Simulation summary

DFT-r2SCAN predicts that GeNV₃ (space group Cmcm, orthorhombic) has a ρ of 6.78 g cm⁻³, a decomposition energy (negative if stable) of 15 meV atom⁻¹, an E_coh of 5.34 eV/atom and a DOS(EF) of 0.73 per eV per atom. DFT-r2SCAN gives CuHg2AlS4 (space group I-4) a ρ of 5.90 g cm⁻³, a decomposition energy (negative if stable) of 16 meV atom⁻¹ and an E_coh of 3.12 eV/atom. r²SCAN+rVV10 gives BaCaTe4 (space group P4/nbm) a ρ of 5.50 g cm⁻³, a decomposition energy (negative if stable) of 34 meV atom⁻¹ and an E_coh of 3.74 eV/atom. DFT-r2SCAN predicts that As₄La₂Ni₃ (space group P4̄m2, tetragonal) has a ρ of 7.46 g cm⁻³, a decomposition energy (negative if stable) of 24 meV atom⁻¹, an E_coh of 4.66 eV/atom and a DOS(EF) of 0.42 per eV per atom. DFT-r2SCAN gives orthorhombic BaSi₂ a ρ of 3.64 g cm⁻³, a decomposition energy (negative if stable) of -31 meV atom⁻¹ and an E_coh of 4.25 eV/atom. Experimentally, it has a density of 3.54 g/cm³ (orthorhombic BaSi2 type). rev-vdW-DF2 gives ZrSe3 (space group P21/m) a ρ of 5.71 g cm⁻³ and a decomposition energy (negative if stable) of -55 meV atom⁻¹. DFT-r2SCAN predicts that Br₃Cs₂O₂Rb₅ (space group I4/mmm, tetragonal) has a ρ of 3.67 g cm⁻³, a decomposition energy (negative if stable) of 4 meV atom⁻¹ and an E_coh of 2.79 eV/atom. r²SCAN+rVV10 gives BeCsTe₃Y (space group Cmcm, orthorhombic) a ρ of 4.90 g cm⁻³, a decomposition energy (negative if stable) of 24 meV atom⁻¹ and an E_coh of 4.00 eV/atom. DFT-r2SCAN predicts that AsCdInS (space group R3m, rhombohedral) has a ρ of 5.13 g cm⁻³, a decomposition energy (negative if stable) of 20 meV atom⁻¹ and an E_coh of 2.90 eV/atom. DFT-r2SCAN predicts that Al₂Te₆Zn₃ (space group R3, rhombohedral) has a ρ of 5.04 g cm⁻³, a decomposition energy (negative if stable) of 18 meV atom⁻¹ and an E_coh of 2.85 eV/atom. DFT-r2SCAN predicts that FeGaSi (space group Fddd, orthorhombic) has a ρ of 6.40 g cm⁻³, a decomposition energy (negative if stable) of 146 meV atom⁻¹, an E_coh of 4.11 eV/atom and a DOS(EF) of 0.46 per eV per atom. DFT-r2SCAN gives AlMn₂ (space group I4/mmm, tetragonal) a ρ of 5.61 g cm⁻³, a decomposition energy (negative if stable) of 38 meV atom⁻¹, an E_coh of 3.54 eV/atom and a DOS(EF) of 0.77 per eV per atom.